* Si2TeS3 (C2): LDA mixing energy relative to SiS2 and SiTe2 in the I-42d structure 28.44 meV/atom